Calculated properties

Calculations on O vacancy near the amorphous HfO2/amorphous InGaZn4O7 interface (with the Fermi level at the a-InGaZn4O7 VBM and O2 molecules as reference state, 4.0 Å into a-InGaZn4O7 from interface 1, bonds to 1 indium and 3 zinc) with r²SCAN (remark: one site in one model; a nearby site is lower; a lower state of another sort isn't counted; not converged with the cell's size; a lower structure may be missing; not checked against measurements) yield a formation energy (charge +2) of 0.60 eV.
Calculations on substitutional Hf at the Ti site 1.3 Å below the Al-terminated Al3Ti(110) surface with BEEF-vdW on rescaled rev-vdW-DF2 geometries (remark: the same calculation in rev-vdW-DF2 missed its lab check on pure metals; reference state: run without spin, though it may be magnetic) yield a segregation energy (from the like site 4.0 Å deep, negative if this site is favored) of -0.01 eV.
With r²SCAN+rVV10, we obtain for initially bare m-HfO2(-111) after substitution of 3.1 O/nm² by 2 Cl per O removed (surface unit cell of 1.31 nm²) a mean Bader charge before the modification (surface Hf bonded to 1 Cl of the added atoms) of 2.69 e, a mean Bader charge after the modification (surface Hf bonded to 1 Cl of the added atoms) of 2.68 e, a mean length of the intact back bonds to O before the modification (surface Hf bonded to 1 Cl of the added atoms) of 2.149 Å and a mean length of the intact back bonds to O after the modification (surface Hf bonded to 1 Cl of the added atoms) of 2.129 Å.
With detailed balance with unit sticking on RPBE//rev-vdW-DF2, we obtain for the WO2F adsorbate on W(110) (remark: the same calculation in rev-vdW-DF2 missed its lab check on binding energies) a log10 of the desorption rate constant in s⁻¹ (200 °C) of -22.2, a log10 of the desorption rate constant in s⁻¹ (300 °C) of -15.1 and a log10 of the desorption rate constant in s⁻¹ (400 °C) of -10.2.
Calculations on InLi2Pt (space group F-43m, no. 216) with TASK (remark: not checked against measurements) yield a product ρλ of resistivity and mean free path (constant mean free path) of 9.61 ×10⁻¹⁶ Ω m².
With ωB97M-V/SMD//B3LYP-D4 with 12 explicit outer waters, we obtain for [Ce(HO2)3(H2O)3] (solvent: water) (roughly tricapped trigonal prismatic, doublet, ligand bound by 3 O and 3 OH, protonated at coordinated O ×3; ligand, in any protonation state: peroxide) a total intrinsic atomic orbital charge on the outer waters of -0.04 e.
Calculations on Si vacancy in CaSi (space group Cmcm) with RPBE (remark: the same calculation in r2SCAN missed its lab check on diffusion in compounds; a lower path may exist) yield a migration barrier (along a) of 3.19 eV, an activation energy of diffusion, formation plus migration (along a, stoichiometric crystal at 300 °C) of 4.42 eV, a migration barrier (along b) of 3.19 eV and an activation energy of diffusion, formation plus migration (along b, stoichiometric crystal at 300 °C) of 4.42 eV.
With r²SCAN on r²SCAN+rVV10 geometries, we obtain for a C atom (in C4H8O; bonded to H, O and C, and to N of the surface) of reacted butanal (inserted into a surface Si-N bond) on amorphous Si3N4 with areal densities of 4.3 × 10¹⁴ NH2/cm² and 4.3 × 10¹⁴ NH/cm² (coverage = 0.86/nm2) (remark: one small patch, and a learned potential made the glass; the surface is metastable, as it has a lower form; other products may be lower) a Bader charge of C (ground state) of 0.90 e, a Bader charge of C (with the core hole, counting its charge) of -0.26 e and an adsorbate's gain of Bader electrons with the core hole (which overstates the charge transfer) of 0.73.